crystal & symmetry & system & functional & remark & nearest O–Ti separation [Å] & nearest O–Ta separation [Å] & nearest O–N separation [Å] & off-center displacement of O from the vacancy at the nearest ideal N site [Å] \\
\hline
TiTaN2 & I41/amd & O diffusing interstitially, on the way O takes a site of N and pushes that atom out, at the highest saddle for diffusion in three dimensions, O next to 2 Ti and 2 Ta and 2 N, host N displaced off the lattice sites & r2SCAN & the real crystal is probably full of vacancies, unlike this ideal one & 1.86 & 1.94 & 2.14 & 1.02 \\